{"compound": "TaNb2N3", "space_group": "R32", "method": "MACE-MPA-0 (machine-learned potential)", "bulk elastic modulus [GPa]": 407}
{"compound": "Hf5N5O2", "space_group": "C2/m", "method": "DFT-PBE", "V/N [Å^3/atom]": 11.7}
{"compound": "V3Cr", "space_group": "Fm-3m", "method": "MACE-MPA-0 (machine-learned potential)", "V/N [Å^3/atom]": 12.8}
{"compound": "Sb6Se4Te5", "space_group": "P1", "system": "neutral Te antisite on the Se site (Te_Se) (site 2 of 4), 30-atom cell, μ_i = μ_i(pure element)", "method": "PBE+D3(BJ)", "formation energy E_f [eV]": 0.34}
{"compound": "As2Sb2Se3Te3", "space_group": "Cm", "system": "neutral vacancy on the Te sublattice (V_Te) (site 2 of 3), 30-atom cell, μ_i = μ_i(pure element)", "method": "SevenNet-l3i5 (machine-learned potential)", "remark": "doubtful: it includes the strain energy of another functional's geometry", "formation energy E_f [eV]": 0.52}
{"compound": "1T-tin diselenide", "space_group": "P-3m1", "system": "sheet, 3-layer slab", "method": "HSE06@PBE", "IP [eV]": 6.34}
{"compound": "orthorhombic antimony selenide", "space_group": "Pnma", "measured": "smallest direct gap = 1.17 eV (orthorhombic, 298 K)", "method": "TPSS", "calculated direct gap E_g,dir [eV]": 0.890}
{"compound": "GeSi2", "space_group": "P3m1", "system": "Al replacing Si (Al_Si) (next to 4 Si), 1 of 16 replaced", "method": "DFT (LDA)", "ΔE_sub [eV]": 0.81}
{"compound": "WCrSi4", "space_group": "Cmmm", "method": "PET-OMat-S (machine-learned potential)", "remark": "without LO-TO splitting", "highest-frequency Γ mode without LO–TO splitting [1/cm]": 462}
{"compound": "GeSb2Se2Te2", "space_group": "R-3m", "method": "r2SCAN+SOC", "remark": "doubtful", "density of states within about 0.2 eV of the Fermi energy [states/eV per atom]": 0.126}
{"compound": "InAlP2", "space_group": "P3m1", "system": "neutral Al antisite on the P site (Al_P) (next to 4 Al), 32-atom cell, μ_i = μ_i(pure element)", "method": "DFT (r2SCAN)", "remark": "doubtful", "formation energy E_f [eV]": 4.19}
{"compound": "HfTiO4 (hafnium titanate)", "space_group": "I-4m2", "measured": "HfTiO4 (orthorhombic, Pbcn): optical gap = 3.42 eV (film, annealed, indirect allowed transition, XPS Hf:Ti 0.38:0.62, optical absorption)", "method": "hybrid DFT (HSE06)", "calculated electronic band gap [eV]": 3.72}
{"compound": "NbFeCoSi", "space_group": "F-43m", "method": "MACE-MPA-0 (machine-learned potential)", "longitudinal wave speed c_L in a polycrystal [km s⁻¹]": 6.907, "polycrystalline shear wave velocity [km s⁻¹]": 3.018, "Θ_D (elastic) [K]": 441.4}
{"compound": "chalcopyrite CdGeP2", "space_group": "I-42d", "system": "Au substituting for Cd, 1 in 8", "method": "DFT-PBEsol", "ΔE_sub [eV]": 0.66}
{"compound": "TiCoSb", "space_group": "R3m", "system": "neutral Co-on-Sb antisite, under -2% of biaxial strain in the (111) plane (on the ordered crystal's own axes), 24-atom cell", "method": "DFT (r2SCAN)", "largest on-site spin moment [Bohr magnetons]": 2.218}
{"compound": "HfGeSiN4", "space_group": "P2_1/m", "method": "DFT-PBE", "electron effective mass [m0]": 0.45}
{"compound": "Si7C", "space_group": "P-43m", "system": "neutral interstitial H (H_i), 32-atom host supercell", "method": "SCAN", "remark": "doubtful", "density of states within about 0.4 eV of the Fermi energy [states/eV per atom]": 0.138}
{"compound": "face-centered cubic silver", "system": "substitutional Pt (Pt_Ag), 1 of 27 replaced", "method": "DFT (r2SCAN)", "remark": "doubtful", "ΔE_sub [eV]": -0.32}
{"compound": "KLiZnS2", "space_group": "I-4m2", "system": "(100)-oriented surface, 3.9 Å thin film", "method": "PBE0@PBE", "IP [eV]": 5.97}
{"compound": "hcp rhodium", "space_group": "P6_3/mmc", "system": "(0001)-oriented surface, 8.7 Å thin film", "method": "WC", "remark": "doubtful: it includes the strain energy of another functional's geometry", "E_surf [J m-2]": 2.34}
{"compound": "SrAl2Si2", "space_group": "P-3m1", "system": "(11-20)-oriented surface, 8.4 Å thin film", "method": "DFT-PBEsol", "calculated electronic band gap [eV]": 0.37}
{"compound": "beta-zirconium monosilicide", "system": "neutral vacancy on the Si sublattice (V_Si), 24-atom host supercell", "method": "revPBE", "density of states within about 0.4 eV of the Fermi energy [states/eV per atom]": 0.478}
{"compound": "MoSTe", "space_group": "Cm", "system": "sheet, 2-layer slab", "method": "DFT (LDA)", "remark": "doubtful", "conduction band minimum below the vacuum level [eV]": 4.52}
{"compound": "hexagonal pentatantalum trisilicide", "measured": "a = 7.474, c = 5.225 Å (hexagonal)", "method": "DFT-PBEsol", "unit-cell edge length a [Å]": 7.467, "lattice constant c [Å]": 5.222}
{"compound": "ZrSnSe4", "space_group": "C2/m", "method": "r2SCAN+rVV10", "remark": "doubtful: it includes the strain energy of another functional's geometry", "heat of formation [eV/atom]": -0.94}
{"compound": "PbCl2-type barium chloride", "system": "(010)-oriented surface, 9.4 Å thin film", "method": "DFT (LDA)", "IP [eV]": 6.88}
{"compound": "Ba2SrSn3O9", "space_group": "P-3m1", "method": "DFT-PBE", "remark": "doubtful", "directionally averaged hole effective mass (harmonic mean) [m0]": 1.001}
{"compound": "H4MgCdO4", "space_group": "C2/m", "system": "sheet, 2 layers", "method": "PBEsol+D3(BJ)", "conduction band minimum below the vacuum level [eV]": 1.38}
{"compound": "TiNbSi4", "space_group": "Amm2", "system": "neutral vacancy on the Ti sublattice (V_Ti), 30-atom cell, μ_i = μ_i(pure element)", "method": "DFT-PBEsol", "formation energy E_f [eV]": 2.14}
{"compound": "Cd3ZnS2Se2", "space_group": "R3m", "system": "(11-20)-oriented surface, 8.2 Å thin film", "method": "DFT-PBEsol", "E_surf [J m-2]": 0.30}
{"compound": "K2AgAs", "space_group": "Cmcm", "method": "DFT (r2SCAN)", "unit-cell edge length a [Å]": 9.995, "cell parameter along the b axis [Å]": 7.916, "lattice constant c [Å]": 6.015}
{"compound": "HfCd", "system": "(110) film, slab thickness ca. 9 Å, Miller indices {100} in the underlying cubic lattice, Tl substitution at the outermost Cd positions", "method": "DFT-PBEsol", "work function [eV]": 4.05}